First-principles data

PBEsol on HSE06 geometries gives a Ga monovacancy in IGZO in P2/m (Ga and Zn ordered in rows, charge 0, spin 1/2, about C1 symmetry, nucleus: Zn with 5 O at 1.95 to 2.24 Å, 2.94 Å from the atom with the most spin) (remark: the state is in doubt) a quadrupole coupling constant of ⁶⁷Zn of 18.1 MHz and an integrated spin magnetization in the atom's Voronoi volume of 0.005 electrons.